We ran a search for hops corrected in HSE06 (with a learned potential, which alone relaxed some or all structures) on LaAl2 (lanthanum dialuminide) in No. 141 (ion: Al, by: vacancy, directions: 1) and found that its migration barrier for Al by vacancies along the easiest path, by HSE06 is 0.66 eV.